Calculated properties

Compound	Case	Functional	Remark	Result
fluorinated α-Al2O3(0001), with 15.3 bridging F per nm², after replacing 1.5 O per nm² by 2 F each	reaction O(surface) + 2 HF(g) → 2 F(surface) + H2O(g), 1.37 nm² cell	rev-vdW-DF2//r2SCAN+rVV10	not checked against measurements; a rebuilt layer, which a real surface needn't reach	mean reaction energy (from zero up to this coverage) -0.12 eV; mean reaction energy (from 0.7 per nm² up to this coverage) -0.08 eV
Al(100) slab, initially bare, with O surface coverage of 3.1 atoms per square nanometre	reaction H2O(g) → O(surface) + H2(g), 1.27 nm² cell	RPBE//r2SCAN+rVV10	r2SCAN+rVV10 missed its lab check; a rebuilt layer, which a real surface needn't reach	mean reaction energy (from zero up to this coverage) -1.68 eV
initially bare Mo(100), after adsorbing 15.2 F per nm²	reaction HF(g) → F(surface) + 1/2 H2(g), 0.79 nm² cell	RPBE//r2SCAN+rVV10	r2SCAN+rVV10 missed its lab check; r2SCAN+rVV10's magnetism here may be an artefact	mean reaction energy (from zero up to this coverage) -0.85 eV
hydroxylated cubic bixbyite In2O3(111) (initial bridging OH density 3.4 nm⁻²) at an adsorbed HCl coverage of 1.1 nm⁻²	reaction HCl(g) → HCl(surface, split or whole), 1.78 nm² cell	HSE06//r2SCAN+rVV10	not checked against measurements; a rebuilt layer, which a real surface needn't reach	mean reaction energy (from zero up to this coverage) -1.88 eV; mean reaction energy (from 0.6 per nm² up to this coverage) -1.88 eV